Formula  Space group  Functional  Result
As₄Ba₃Ni₆O₂₄V₂  P1  r²SCAN+U+rVV10  E_form -2.0 eV/atom
CuErSi  P6₃/mmc  DFT (r2SCAN)  lowest formation energy of an A_B + B_A antisite defect pair 1.05 eV